First-principles data

compound; symmetry; case; method; result; lab value
trigonal YBiO3; P3m1, trigonal; 1 + 1 superlattice; HSE; "mass density 7.941 g/cc; mean nearest-neighbour distance 2.290 Å; unit-cell parameter a 3.738 Å; unit-cell parameter c 5.976 Å; average distance from Y to its 7 nearest neighbors 2.375 Å; average distance from Bi to its 7 nearest neighbors 2.484 Å"; -
monoclinic Ba2SrMgSe2S2; P2/m, monoclinic; 2 + 2 superlattice; HSE; "mass density 4.346 g/cc; mean nearest-neighbour distance 2.967 Å; unit-cell parameter a 7.534 Å; b 4.353 Å; unit-cell parameter c 14.41 Å; ∠(a, c) of the conventional cell 100.1 deg"; -
CdTiAlGa; Pmmm; 1 + 1 superlattice; r²SCAN; "mass density 6.398 g/cc; mean nearest-neighbour distance 2.847 Å; unit-cell parameter a 3.973 Å; b 4.080 Å; unit-cell parameter c 4.115 Å; average distance from Ga to its 12 nearest neighbors 2.868 Å"; -
MgCdTe2; P-3m1; 3 + 3 superlattice; r²SCAN; "mass density 5.931 g/cc; mean nearest-neighbour distance 3.009 Å; unit-cell parameter a 4.262 Å; unit-cell parameter c 20.93 Å; average distance from Mg to its 6 nearest neighbors 2.991 Å; average distance from Cd to its 6 nearest neighbors 3.041 Å"; -
IrNi3; Imm2; -; r²SCAN; "mass density 13.13 g/cc; mean nearest-neighbour distance 2.521 Å; unit-cell parameter a 2.588 Å; b 8.237 Å; unit-cell parameter c 4.370 Å; average distance from Ni to its 12 nearest neighbors 2.544 Å"; -
MoWB4; R-3m; 2 + 2 superlattice; r²SCAN; "mass density 9.776 g/cc; mean nearest-neighbour distance 1.935 Å; unit-cell parameter a 3.013 Å; unit-cell parameter c 41.87 Å; average distance from Mo to its 10 nearest neighbors 2.342 Å; average distance from W to its 10 nearest neighbors 2.341 Å"; -
hcp copper; -; -; GGA-PBEsol; "mass density 9.291 g/cc; mean nearest-neighbour distance 2.514 Å; unit-cell parameter a 2.514 Å; unit-cell parameter c 4.151 Å; average distance from Cu to its 12 nearest neighbors 2.523 Å"; Cu (fcc, Fm-3m): density 8.89 g/cm³ (293 K)
tetragonal Mo2CoPt; I4/mmm, tetragonal; -; GGA-PBEsol; "mass density 13.47 g/cc; mean nearest-neighbour distance 2.638 Å; unit-cell parameter a 3.730 Å; unit-cell parameter c 7.899 Å; average distance from Mo to its 12 nearest neighbors 2.690 Å"; -
trigonal SrCaAu2Bi2; P3m1, trigonal; 2 + 2 superlattice; r²SCAN; "mass density 9.272 g/cc; mean nearest-neighbour distance 2.986 Å; unit-cell parameter a 4.828 Å; unit-cell parameter c 16.67 Å; average distance from Ca to its 14 nearest neighbors 3.511 Å; average distance from Sr to its 14 nearest neighbors 3.664 Å"; -
Sn2Pb2SSeTe2; R3m; 2 + 2 superlattice; r²SCAN; "mass density 6.962 g/cc; mean nearest-neighbour distance 3.027 Å; unit-cell parameter a 4.399 Å; unit-cell parameter c 43.47 Å; average distance from Pb to its 6 nearest neighbors 3.154 Å; average distance from Sn to its 6 nearest neighbors 3.096 Å"; -
trigonal NiPtO4; P-3m1, trigonal; 1 + 1 superlattice; r2SCAN+rVV10; "mass density 8.280 g/cc; mean nearest-neighbour distance 1.958 Å; unit-cell parameter a 2.962 Å; unit-cell parameter c 8.387 Å; average distance from Ni to its 6 nearest neighbors 1.916 Å; average distance from Pt to its 6 nearest neighbors 2.000 Å"; -
tetragonal Au3GaSe4; I-42m, tetragonal; -; r²SCAN; "mass density 8.132 g/cc; mean nearest-neighbour distance 2.483 Å; unit-cell parameter a 5.832 Å; unit-cell parameter c 11.72 Å; average distance from Se to its 4 nearest neighbors 2.531 Å"; -